Simulation summary

DFT (r2SCAN) run on CuMnHfS4 [Imma], at 300 K finished: 50% quantile of the κ_L-weighted phonon frequency distribution for a 100 nm grain size = 48 cm-1, 90% quantile of the κ_L-weighted phonon frequency distribution for a 100 nm grain size = 162 cm-1
DFT (r2SCAN) run on Y4Al2O9 [P2_1/c, monoclinic], evaluated at temperature T = 300 K finished: 50% quantile of the κ_L-weighted phonon frequency distribution for a 100 nm grain size = 64 cm-1, 90% quantile of the κ_L-weighted phonon frequency distribution for a 100 nm grain size = 203 cm-1